Computed values

Calculations on a fluorine atom occupying an oxygen lattice site (F_O) in zircon-type HfO4Si (μ_tot(q = 0) = 1 μB, μ_tot(q = -1) = 0 μB) with r²SCAN (remark: one charge is never the lowest (negative U); this method missed its lab check) yield a transition level above valence band (0/-1) of 3.99 eV and a transition level below conduction band (0/-1) of 2.01 eV.